Computed values

nickel gallium telluride (NiGa2Te4) in P1 by r²SCAN+rVV10 => electronic density of states N(EF) with SO coupling 0.11 per eV per atom
intermetallic Pt9CuGa2 in P4/mmm by DFT-r2SCAN => electronic density of states N(EF) with SO coupling 0.96 per eV per atom
Yb2GaAsO6 in C2/m by DFT-r2SCAN => electronic density of states N(EF) with SO coupling 1.19 per eV per atom
intermetallic ZrPt2Zn in Pmmn by DFT-r2SCAN => electronic density of states N(EF) with SO coupling 0.33 per eV per atom, E_coh with spin-orbit coupling 5.29 eV atom⁻¹
Sc3HfSn2C2 in P3m1 by DFT-r2SCAN => electronic density of states N(EF) with SO coupling 0.38 per eV per atom
intermetallic FePt6Cu in P4/mmm by DFT-r2SCAN => electronic density of states N(EF) with SO coupling 0.83 per eV per atom, E_coh with spin-orbit coupling 5.13 eV atom⁻¹
intermetallic Hf6RhIr5 in C2/m by DFT-r2SCAN => electronic density of states N(EF) with SO coupling 0.38 per eV per atom, E_coh with spin-orbit coupling 7.15 eV atom⁻¹
actinium ruthenium iridium germanide (AcRuIrGe2) in I-4m2 by DFT-r2SCAN => electronic density of states N(EF) with SO coupling 0.44 per eV per atom
hafnium titanium carbide (HfTi5C6) in C2/m by DFT-r2SCAN => electronic density of states N(EF) with SO coupling 0.13 per eV per atom, E_coh with spin-orbit coupling 7.21 eV atom⁻¹
Ta3NbSn in C2/c by DFT-r2SCAN => electronic density of states N(EF) with SO coupling 0.76 per eV per atom
intermetallic La2CoCuAu in Cmcm by DFT-r2SCAN => electronic density of states N(EF) with SO coupling 0.80 per eV per atom
intermetallic TiTa4 in R-3m by DFT-r2SCAN => electronic density of states N(EF) with SO coupling 1.48 per eV per atom, E_coh with spin-orbit coupling 6.90 eV atom⁻¹
Ti2Pt3Si4 in Cmce by DFT-r2SCAN => electronic density of states N(EF) with SO coupling 0.45 per eV per atom, E_coh with spin-orbit coupling 5.52 eV atom⁻¹
intermetallic RhIrPt in P4/nmm by DFT-r2SCAN => electronic density of states N(EF) with SO coupling 1.15 per eV per atom, E_coh with spin-orbit coupling 5.63 eV atom⁻¹
silver manganese iodide (AgMnI4) in I-4 by r²SCAN+U+rVV10 => electronic density of states N(EF) with SO coupling 0.73 per eV per atom
nickel rhodium antimonide (Ni2RhSb6) in P-31m by DFT-r2SCAN => electronic density of states N(EF) with SO coupling 0.28 per eV per atom